| Formula | Space group | System | Method | Remark | Substitutional energy [eV] |
|---|---|---|---|---|---|
| YMgGe | I4/mmm | Sn substitutional on Ge (Sn_Ge), on 1 of 10 sublattice sites | r2SCAN+SOC | doubtful: it includes the strain energy of another functional's geometry | 0.38 |
| Ti3C2Si MAX phase | - | Pb substitutional on Si (Pb_Si), on 1 of 8 sublattice sites | PET-OMat-S (machine-learned potential) | - | 1.31 |
| Rh2La3C2N3 | I4/mmm | O substitutional on C (O_C), on 1 of 10 sublattice sites | GGA-PBEsol | - | -0.18 |
| Ba3Pd7In2 | C2/m | Pb substituting for In, 1 in 6 | HSE | doubtful: it includes the strain energy of another functional's geometry | 0.58 |
| PdMg5 | P31m | Pt substitutional on Pd (Pt_Pd), on 1 of 12 sublattice sites | PET-OMat-S (machine-learned potential) | - | -0.47 |
| Mn3Cr2V | P4/mmm | W substitutional on Cr (W_Cr), on 1 of 8 sublattice sites | r2SCAN+rVV10 | doubtful: it includes the strain energy of another functional's geometry | 0.02 |
| ZrGe | Pnma | Hf substituting for Zr, 1 in 16 | GGA-PBEsol | - | 0.36 |
| Ge5Si | R32 | Sn substituting for Si, 1 in 8 | mBEEF | doubtful: it includes the strain energy of another functional's geometry | 0.37 |
| NbSeO5 | P1 | Ta substitutional on Nb (Ta_Nb) (6-fold site), on 1 of 4 sublattice sites | OFR2 | doubtful: it includes the strain energy of another functional's geometry | -0.47 |
| ordered Ge0.5SiSn0.5C | Pmm2 | B substitutional on C (B_C) (next to 4 Si), on 1 of 8 sublattice sites | GGA-PBEsol | - | 0.36 |
| SnCdAg2Se4 | Pm | Zn substitutional on Cd (Zn_Cd), on 1 of 4 sublattice sites | GGA-PBEsol | - | -0.28 |
| Zn2CdBeS4 | Cm | P substitutional on S (P_S) (site 1 of 8), on 1 of 16 sublattice sites | TM | doubtful: it includes the strain energy of another functional's geometry | 2.21 |
| Hf3Sb | P1 | As substituting for Sb, 1 in 8 | PET-OMat-S (machine-learned potential) | - | -0.93 |
| ordered Zn0.25Cd0.75Se | P-43m | vanadium substitutional on Zn, on 1 of 4 sublattice sites | r²SCAN | - | 0.89 |
| BiCuMg14 | P-6m2 | Mn substitutional on Mg (Mn_Mg) (next to 12 Mg), on 1 of 28 sublattice sites | r²SCAN | - | 0.17 |
| Co3ZrSi2 | P6/mmm | Sn substitutional on Si (Sn_Si), on 1 of 12 sublattice sites | r²SCAN | - | 2.81 |